PBEsol on HSE06 geometries gives a Ge–Cl defect pair (Ge_Al–Cl_O) in sapphire (Al2O3) (charge +1, spin 1/2, about C1 symmetry, nucleus: O with 3 Al at 1.85 to 2.01 Å and 1 Ge at 2.18 Å, 2.18 Å from the atom with the most spin) (remark: this charge is never the stable one) an a_iso(¹⁷O) of -45.1 MHz, an A_dip(¹⁷O) (A∥ = A_iso + 2A_dip) of -11.8 MHz and a spin density integrated over the atom's Voronoi cell of 0.075 electrons.
binary-encounter-Bethe (BEB) theory on G0W0 levels//ωB97X-D3(BJ) gives gaseous Si(SiH3)F3 (name: trifluoro(silyl)silane) (remark: this method missed its lab check) a maximum total electron-impact ionization cross section of 9.69 Å².
r2SCAN+rVV10 predicts that the reaction GeH3SiH3(g) → GeH3* + SiH3* (dissociative adsorption; the two halves go to facing atoms of two dimer rows) at whichever two nearby dimer atoms give the lowest path (bare Ge and bare Ge) on clean Ge(001)-2×1 (2.56 nm² cell) has a ΔZPE‡ (transition state minus adsorbed state) of 0.00 eV, a difference in zero-point energy between the transition state and the separated reactants of 0.01 eV, a ZPE shift of the initial-state adsorption energy (before reaction) of 0.01 eV and a zero-point correction to ΔE_rxn, from the separated reactants to the product of 0.03 eV.
r2SCAN+rVV10//rev-vdW-DF2 predicts that *CH3C(O)CHC(CH2)O → *CH2C(O)CHC(CH2)O + *H on the Al/Ru-terminated RuAl(110) facet (remark: the same calculation in rev-vdW-DF2 missed its lab check; the slab's lower magnetic state isn't used) has an activation energy from the adsorbed reactant of 0.29 eV.
DFT (r2SCAN) predicts that MgZnO2:Ce (Pmc2₁, No. 26) with Ce substituting for 3.12% of the Mg (6.6×10²⁰ cm⁻³) (ordered alloy, periodically repeated neutral dopants, lattice constants fixed at the undoped r2SCAN values, no SOC) (remark: not checked against measurements; one dopant per cell can't show mixed charge states) has a n/ND of 1.
PBE0-D3(BJ)/SMD//B3LYP-D4 predicts that the aqueous cleavage of the Si-N bond of Si(OPO(OH)2)(OH)2-NHSiH3 (a cluster model of nitride in phosphoric acid) by H2PO4⁻ (with 3 extra explicit water molecules and 1 M etchant, via an associative route) (remark: this method missed its lab check; ωB97M-V's Si-N barriers are far below those from measured etch rates) has an overall free-energy barrier ΔG‡ (25 °C, largest climb from the reactants or any earlier minimum) of 39.0 kJ/mol and a log10 of the reaction rate per bond in 1/s from the Eyring equation at 25 °C with 1 M etchant of 6.0.
rev-vdW-DF2 gives the reaction CHC(CF3)(O)O* → CHC(CF3)O* + O* on Ir(100) (remark: this method missed its lab check; the barrier may be too low, as DFT didn't follow the whole path) an activation energy from the adsorbed reactant of 0.15 eV.
ωB97M-V//r2SCAN+rVV10 gives the reaction Hf(HCOO)* + F* + HCOOH(g) → Hf(HCOO)2* + HF(g) at the added Hf atom (originally bonded to 6 F) on HfF4(100) + 1 HfF4 unit (periodic surface cell, 1.52 nm² in area) (remark: not checked against measurements) a reaction energy ΔE for taking up the ligand of -0.71 eV.
ωB97M-V//ωB97X-D3(BJ) gives the gas-phase dissociation AsH2(hmds)⁻ (in loosely held pieces) → AsH(hmds) + H⁻ (hmds: bis(trimethylsilyl)amido) (remark: not checked against measurements) an energy change on dissociation at 0 K of 2.18 eV.
HSE06 on r2SCAN+rVV10 geometries predicts that Pca2₁ Hf0.5Zr0.5O2 ((011) film, -2% biaxial strain, Hf16Zr16O64 SQS cell, homogeneous polarization switching via the tetragonal phase) has a calculated band gap (at the transition state) of 5.96 eV.
RPBE predicts that an isolated germanium adatom on TiN(111) with NH groups filling all nitrogen sites of the next growth layer (remark: the same calculation in r2SCAN+rVV10 missed its lab check on barriers; an idealized termination) has an activation energy for adatom hopping along the easiest direction of 0.536 eV.
HISS gives a N substitutional on O (N_O) in ordered Hf0.5Zr0.5O2 [Pc] (O site, 2 Hf + 1 Zr neighbours at a mean 2.11 Å, net moment 1 μB at charge +2 and 0 μB at charge +1, metastable form at charge +2) a mass-weighted atomic displacement between the relaxed +2 and +1 charge states of 2.97 amu^½ Å and a ΔR_max between charge states +2 and +1 of 0.24 Å.
r2SCAN+rVV10//rev-vdW-DF2 predicts that HBr on Al-terminated ZrAl3(110) with the ZrAl₃-type (D0₂₃) structure (remark: the same calculation in rev-vdW-DF2 missed its lab check) has an E_ads (negative if bound) of -0.28 eV.
DFT (LDA) predicts that the perovskite compound LaLuO3 (P21/c phase, (111) film, biaxial strain of +2%, a ≤ b ≤ c in pseudocubic notation) (remark: the same calculation in r2SCAN+rVV10 missed its lab check; r2SCAN+rVV10 missed a lab check of how strain shifts anatase's soft mode) has a frequency of the soft mode polarized along a of 132 cm^-1, a soft-mode frequency along the b axis of 132 cm^-1, a soft phonon frequency for polarization along c of 89 cm^-1, a relative weight of the soft mode in the phonon part of the permittivity (E ∥ a) of 0.19, a soft-mode fraction of the ionic dielectric constant along b of 0.19 and a c-axis soft-mode contribution normalized to the c-axis ionic dielectric constant of 0.37.
hybrid DFT (HSE06) predicts that a Zn–In defect pair (Zn_Ga–In_Ga) in wurtzite GaN (net spin moment: 1 μB for charge 0, 0 μB for charge -1) (remark: from an extrapolated curve; such values missed their lab check) has a ΔE_rel at q = 0, initial geometry q = -1 of 0.29 eV and a Huang–Rhys factor for lattice relaxation after the charge-state change -1 → 0, evaluated in charge state 0 of 6.7.
transition-state theory on PBEsol predicts that an isolated Au adatom on Mo(100) (remark: the same calculation in r2SCAN+rVV10 missed its lab check on barriers; a lower route may have been missed) has a single-path hopping rate in the most favorable direction at 25 °C of 1600 s⁻¹, a single-path hopping rate in the most favorable direction at 100 °C of 98000 s⁻¹, a single-path hopping rate in the most favorable direction at 250 °C of 1.1e+07 s⁻¹ and a single-path hopping rate in the most favorable direction at 400 °C of 1.5e+08 s⁻¹.